Simulation summary

Q: What does GGA-PBEsol give for the band of the Si-O stretch of OH bonded to Si (mixed with the bend of OH bonded to Si; motion of the slab's own bonds; the lower in wavenumber of 2 such; one mode per cell) at the reacting site before the step O-HfCl3* + Me2NNH2 → O-HfCl2(NHNMe2)* + HCl (earlier: HfCl4 binds at O-H and loses Cl as HCl) on α-cristobalite SiO2(101) surface with 4.9 single silanol groups per nm² (1.6 nm² cell) (remark: such values missed their lab check in r2SCAN+rVV10)?
A: The ω_harm is 879 1/cm.